normal spinel MnGa2O4, +3% uniaxial strain along [110], other dimensions held by PBEsol => magnetic moment 0.00 μB/atom